Simulation summary

amorphous carbon-doped silicon oxide (SiCOH) with a methyl/Si molar ratio of one third (represented by Si30C10O55H30), reaction Si-O + HF → Si-F + H-O of one molecule with one Si-O bond, one representative site, d(Si–O) = 1.6 Å, ∠Si–O–Si = 164°, attacked Si bound to 4 O, leaving O to 2 Si
functional: r²SCAN+rVV10
remark: this method missed its lab check on reaction energies; the glass is a bond-switching model
energy of the product minus that of the free molecule plus the empty glass: -0.11 eV

non-crystalline InGaZnO4, O atom (bonded to 1 In and 2 Ga; 2.95 Å from the defect) at an O vacancy (charge 0; the missing O was bonded to 3 In and 1 Ga; nearest metals Ga at 1.8 Å, In at 2.0 Å, In at 2.3 Å, In at 2.6 Å and Ga at 3.6 Å)
functional: r2SCAN meta-GGA
remark: not checked against measurements; a learned potential made the glass; it may ionize in a larger cell; with the core hole its sign may differ
initial-state O 1s core-level binding energy shift relative to the O average in the defect-free film: 0.36 eV
initial-state O 1s core-level binding energy shift relative to the same atom in the defect-free structure: 0.07 eV

Si–N bond cleavage in the silicon nitride cluster model Si(NHSiH3)2F-NHSiH3 by HF with H3PO4 in aqueous solution, 3 extra explicit H2O, [preassociated etchant] = 1 M, associative mechanism
functional: B3LYP-D4/C-PCM
remark: this method missed its lab check; ωB97M-V's Si-N barriers are far below those from measured etch rates
Gibbs free energy increase at 25 °C between the two points that define the ωB97M-V barrier: 65.6 kJ mol⁻¹

the aqueous cleavage of the Si-O bond of Si(OSi(OH)3)(OH)2-OSi(OH)3 (a cluster model of SiO2) by acid hydrolysis with H3O⁺, 3 further explicit waters, etchant at 1 mol/L, associative path
functional: PBE0-D3(BJ)/SMD//B3LYP-D4
remark: this method missed its lab check; probably too high, as the hydronium must stay beside the bond
relative Gibbs energy of the pre-reactive complex (25 °C, separated reactants as zero): 12.5 kJ mol⁻¹
relative Gibbs energy of TS1 (Si-O formation, 25 °C, separated reactants taken as zero): 76.3 kJ mol⁻¹
ΔG(INT) vs. separated reactants (adduct, 25 °C): 70.6 kJ mol⁻¹
free energy of the second transition state (Si–O bond breaking and 2 hydrogen transfers) with respect to the isolated reactants at 25 °C: 80.7 kJ mol⁻¹
Gibbs free energy of the product complex relative to the separated reactants at 25 °C: 40.5 kJ mol⁻¹

dissociative ionization of gas-phase POCl2 by electron impact to give POCl⁺ + Cl + 2e⁻
functional: CCSD(T)//ωB97X-D3(BJ)
remark: not checked against measurements
thermodynamic threshold (T = 0 K): 12.57 eV

Al6Re (Cmcm, No. 63)
functional: PBEsol + defect scattering theory
remark: not checked against measurements; this defect holds the excess only above a site fraction of about 6e-08 at 400 °C; only the initial slope, as a whole at.% may add far less; may not be converged with the cell's size
off-stoichiometry residual resistivity coefficient per at.% Al excess, for Al atoms occupying Re sites at low defect concentration: 154 μΩ·cm

reaction Mo(N(CH3)2)3(NH2)* → Mo(N(CH3)2)3* + NH2* on Mo/N-terminated β-Mo2N(001)
functional: harmonic transition-state theory on optB88-vdW//rev-vdW-DF2
remark: the same calculation in rev-vdW-DF2 missed its lab check on barriers
log10(k_1/s⁻¹), forward step, T = 200 °C: 9.0
log10(k_1/s⁻¹), forward step, T = 300 °C: 9.9
log10(k_1/s⁻¹), forward step, T = 400 °C: 10.5
log10 of the site-normalized backward rate constant in s⁻¹ at unit coverages, 300 °C: 6.0

gas-phase dissociation HfCpMe2 → HfMe2 + Cp
functional: CCSD(T)//ωB97X-D3(BJ)
remark: not checked against measurements; the spin-orbit correction may lower a closed shell slightly too much
bond dissociation energy at 0 K: 4.38 eV

gas-phase dissociative ionization e⁻ + MoCp2(OMe)2 → MoCp(OMe)2⁺ + Cp + 2 e⁻
functional: r²SCAN-D4//ωB97X-D3(BJ)
remark: not checked against measurements
thermodynamic threshold (T = 0 K): 7.98 eV

isolated neutral Pd–Hg diatomic system, lowest potential curve found, separated-atom asymptote set to zero
functional: scalar-relativistic Hartree-Fock
remark: not checked against measurements
interaction potential at an internuclear distance of 0.4 Å: 8208.4 eV
interaction potential at an internuclear distance of 0.45 Å: 5717.0 eV
interaction potential at an internuclear distance of 0.5 Å: 4104.4 eV
interaction potential at an internuclear distance of 0.6 Å: 2270.9 eV
interaction potential at an internuclear distance of 0.7 Å: 1310.3 eV
interaction potential at an internuclear distance of 0.8 Å: 771.0 eV

c-Si, antimony-chlorine pair (Sb_Si–Cl_i), total spin moment of 0 μB in the +2 charge state and 1 μB in the +1 charge state
functional: r²SCAN + one-dimensional multiphonon theory with HSE06 coupling
remark: one charge is never the lowest (negative U); the pair isn't bound at some charges; such values missed their lab check badly, and real capture can be far faster
hole trapping cross-section at 300 K, direct multiphonon mechanism, trap charge +1 before capture: 1e-17 cm²

gaseous V(OH)3⁺, doublet, cation of: trihydroxovanadium
functional: ωB97X-D3(BJ)
E_ZPE: 1.058 eV
lowest harmonic vibrational frequency: 49 cm-1
highest harmonic frequency: 3847 cm-1

gas-phase reaction ZnI2 → Zn + I2
functional: RPBE//PBE0-D3(BJ)
remark: not checked against measurements
ΔH_298K of reaction: 225.0 kJ mol⁻¹

gaseous TiHF2, name: difluorohydridotitanium
functional: ωB97X-D3(BJ)
distance between the titanium and hydrogen atoms: 1.726 Å
center–ligand internuclear distance R(Ti–F): 1.776 Å
F–Ti–F angle: 127 °
∠F–Ti–H: 115 °

monolayer phosphorene (free-standing) containing Ge_P
functional: r²SCAN+rVV10 + spin-orbit coupling
remark: depends on the cell's size; such values missed their lab check
transition level ε(0/+) measured from the VBM: -0.26 eV
transition level ε(0/+) measured down from the CBM: 1.29 eV
ε(+1/0) − E_vac: -5.45 eV

gaseous Pd(CO)4, name: tetracarbonylpalladium
functional: r²SCAN-D4//ωB97X-D3(BJ)
remark: not checked against measurements
IP_vert: 9.17 eV
adiabatic ionisation potential (AIP): 8.47 eV
adiabatic electron affinity (anion is a weakly bound complex of fragments): 0.77 eV
anion VDE (anion is a weakly bound complex of fragments): 1.36 eV

Ir deposition on an Ir(111) substrate by thermal ALD with sequential exposures to IrH(PF3)4 and then H2O2, doses: 10 Pa for 2 s then 100 Pa for 10 s, with 5 s purges
functional: a mean-field microkinetic model on rev-vdW-DF2 (worse than guessing on published processes)
remark: this model missed its lab check; rests on which adsorbates are assumed to crowd each other; the film may be impure; near this end, the outcome rests on a by-product's vapour pressure, which is very unsure; near this end, etching may be this functional's error
T_max of the ALD window (temperature scan from 50 to 400 °C): 350 °C

amorphous gallium zinc oxide with an atomic Ga:Zn ratio of 1:1, O atom (bonded to 1 Ga and 2 Zn; 3.45 Å from the defect) at an O vacancy holding one H (charge +1; as H on metal; the missing O was bonded to 2 Ga and 2 Zn; nearest metals Ga at 1.8 Å, Zn at 2.0 Å, Ga at 2.5 Å, Zn at 2.7 Å and Zn at 2.9 Å)
functional: r2SCAN meta-GGA
remark: such values missed their lab check; a learned potential made the glass
C_Q(¹⁷O): 4.78 MHz
electric-field-gradient (EFG) asymmetry η: 0.27

free-standing (001) slab of polar orthorhombic (Pca21) Hf0.5Zr0.5O2 with 12 cation layers, c as the polar axis, Hf layers alternating with Zr layers, 26 Å² surface cell with 2 H2O added to each side and 1 H⁺ removed from the positive side and placed on the negative side
functional: r²SCAN+rVV10
remark: not checked against measurements
effective CN in cation plane 7, counted from the surface toward which the polarization points: 6.8
effective CN in cation plane 8, counted from the surface toward which the polarization points: 6.8
effective CN in cation plane 9, counted from the surface toward which the polarization points: 6.8
effective CN in cation plane 10, counted from the surface toward which the polarization points: 6.8
effective CN in cation plane 11, counted from the surface toward which the polarization points: 6.7
effective CN in cation plane 12, counted from the surface toward which the polarization points: 6.8

perovskite-type SrTiO3 in which zirconium replaces 1 of the titanium atoms in 8 formula units, stress-free, space group R3, pseudocubic axes a ≤ b ≤ c, single domain at 0 K and fixed strain
functional: DFT (PBEsol)
remark: the same calculation in r2SCAN+rVV10 missed its lab check; seems to include a switch that may be irreversible; the cell is polar, so this may be a frozen ferroelectric's response; omits the quantum motion that keeps real SrTiO3 non-polar
large-signal permittivity along c over ±1 MV/cm: 248
field-induced polarisation along c at 1 MV/cm, stiffer sense: 5.94 μC/cm2
energy-storage density W at E = 1 MV/cm (E ∥ c, stiffer polarity): 2.74 J/cm³
ΔP_c at 1 MV/cm (E ∥ c, softer sense): 37.85 μC/cm2
energy storage density at 1 MV/cm in the softer direction along the c axis: 3.25 J/cm³

orthorhombic (Pca2_1) Hf0.5Zr0.5O2(001) ferroelectric capacitor with Ta-terminated TaN(111) electrodes at zero bias, ordered alloy, 6 cation layers thick, TaN (NaCl structure) strained to the film's in-plane lattice, single-domain state, abrupt interfaces, polarization zero at cubic fluorite
functional: PBEsol with a finer k-mesh on r²SCAN+rVV10 geometries
remark: the same calculation in HSE06 missed its lab check; the film is so thin that its interfaces distort its middle; an electrode reconstructed
electron Schottky barrier height with polarization pointing away from the interface: 0.87 eV
conduction-band offset from the electrode Fermi level (P toward the interface): 1.40 eV
p-type SBH (polarization away from the interface): 3.23 eV
p-type Schottky barrier with polarisation pointing towards the interface: 2.70 eV

the aqueous cleavage of the Si-O bond of Si(OPO(OH)2)(OSiH3)2-OSiH3 (a cluster model of SiO2) by water (helped by H3PO4), 3 further explicit waters, etchant at 1 mol/L, an alternative to the lowest path found, associative path
functional: PBE0-D3(BJ)/SMD//B3LYP-D4
remark: this method missed its lab check
effective activation Gibbs energy at 25 °C (maximum rise above the lowest preceding minimum, reactants included): 55.2 kJ mol⁻¹

reactant complex of the gas-phase reaction HfCp2Cl2 + Si(NH2)3 → HfCp2Cl + SiCl(NH2)3, doublet; second reactant: a molecular model of a K centre, which is a threefold Si with an unpaired electron; surface modeled: silicon nitride
functional: ωB97X-D3(BJ)
molar entropy at 298 K and 1 bar referenced to the isolated reactants: -188.5 J/(mol K)
length of the additional Hf-Si bond between the two reactants: 2.96 Å
MBO of the extra Hf–Si bond between the two reactants: 0.46
sum of Hirshfeld charges on the atoms of the first reactant: -0.09 e
α minus β electron population on the first reactant's atoms: 0.44

Ni3Si (Pm-3m, No. 221)
functional: r2SCAN meta-GGA
frozen-ion bulk modulus K (uniform strain): 239 GPa

an O vacancy near the interface of amorphous HfO2 on amorphous In3GaZn2O8, 6.4 Å into the amorphous In3GaZn2O8 from interface 1, at a site bonded to 1 Ga + 2 In + 1 Zn, Fermi level at the VBM of amorphous In3GaZn2O8, against O2 molecules
functional: HISS
remark: one site in one model; a lower structure may be missing; not checked against measurements
formation energy for a defect charge of +2: -3.20 eV

bcc Ta
functional: RPBE + Boltzmann transport with electron-phonon scattering
remark: the same calculation in r2SCAN missed its lab check on Hall coefficients for a constant mean free path
ordinary R_H at 295 K (low-field limit, negative if electron-like): 1.03 ×10⁻¹⁰ m³/C
lattice-scattering-limited Hall mobility at 295 K: 7.4 cm2/V·s

gas-phase reaction Ge(tfac)2 → Ge(tfac) + tfac, tfac: trifluoroacetylacetonato
functional: a collision-limit estimate on ωB97M(2)//PBE0-D3(BJ)
remark: not checked against measurements
log10 k_∞ (s⁻¹), upper bound, 200 °C: -16.8
log10 k_∞ (s⁻¹), upper bound, 300 °C: -10.1
log10 k_∞ (s⁻¹), upper bound, 400 °C: -5.5

wurtzite GaN with Zn on 4.17% of the cation sites and Sn on 4.17% of the cation sites, stress-free, one quasi-random Ga44Zn2Sn2N48 cell
functional: HSE06 hybrid DFT
remark: not checked against measurements
ε_11^S (static, ⊥ c): 9.48
ε_zz (static, z ∥ c) at constant strain: 10.56

Σ51 (551)[1-10] symmetric tilt grain boundary in fcc Au
functional: PBEsol + Landauer transport
remark: the same calculation in r2SCAN missed its lab check; a lower structure may exist
RA: 0.160 fΩ m²
mean reflection coefficient for electrons: 12.6 %
ballistic Landauer conductance per unit area: 0.7828 ×10¹⁵ S/m²

PtSi (Pnma, No. 62), free-standing 0.44 nm diameter [001] nanowire, 6-atom Pt3Si3 repeat unit, axial transport at 300 K
functional: PBEsol + non-self-consistent spin-orbit coupling on rescaled r²SCAN geometries
remark: not checked against measurements; partly reconstructed from the ideal cut
ballistic conductance for a Fermi level shift of -0.2 eV: 1.14 G₀
ballistic conductance for a Fermi level shift of -0.1 eV: 0.266 G₀
ballistic conductance for a Fermi level shift of +0.1 eV: 0.241 G₀
ballistic conductance for a Fermi level shift of +0.2 eV: 0.940 G₀

OH-terminated α-cristobalite SiO2(101) with 4.9 single Si-OH groups per nm², band of the bend of OH bonded to Hf and Si (one mode per cell) at the reacting site after the step O-HfCl3* + H2S → O-HfCl2(SH)* + HCl (earlier: HfCl4 binds at O-H and loses Cl as HCl), supercell cross-section 1.6 nm²
functional: DFT (PBEsol)
remark: such values missed their lab check in r2SCAN+rVV10; the product may have lower forms
harmonic frequency ω: 1098 cm-1

amorphous In-Ga-Zn oxide (In:Ga:Zn = 3:1:2), In atom (bonded to 5 O at 2.07 to 2.42 Å), defect-free, quenched sample 2
functional: HSE06 on r²SCAN geometries
remark: such values missed their lab check, which had only other elements; a learned potential made the glass
¹¹⁵In quadrupole coupling C_Q (eQV_zz/h): -275 MHz